Crystal, Case, Method, Remark, Double donor level (2+/+) above E_v [eV], Double donor level (2+/+) below E_c [eV]
monoclinic hafnium(IV) oxide, "B at an interstitial site, μ_tot(q = +2) = 1 μB, μ_tot(q = +1) = 0 μB, q = +1 in a metastable atomic configuration", hybrid DFT (HSE06), one charge is never the lowest (negative U), 3.63, 2.09